Simulation summary

DFT-r2SCAN predicts that an O atom (bonded to 2 In and 1 Zn; 2.64 Å from the defect) at interstitial H (charge +1; as a hydroxyl; nearest metals Zn at 2.2 Å, Ga at 2.4 Å, In at 2.7 Å, Ga at 2.8 Å and In at 2.9 Å) in glassy InGaZnO₄ (remark: not checked against measurements; a learned potential made the glass; without the cell's charged background, about 0.2 eV higher per unit of positive charge; with the core hole its sign may differ) has a ΔEB(O 1s, initial state) with respect to the pristine-film O average of -0.36 eV and an initial-state contribution to the O 1s binding energy shift, referenced to the same atom with no defect present of 0.04 eV. DFT-HSE06 predicts that Ge on Si's site next to a vacancy of O in α-quartz SiO2 (P3221) (charge -1, spin 1/2, about C1 symmetry, nucleus: O with 1 Si at 1.57 Å and 1 Ge at 1.87 Å, 1.87 Å from the atom with the most spin) (remark: a lower, rearranged state exists) has a net p-electron spin within the atom's projector augmented-wave sphere of 0.065 electrons.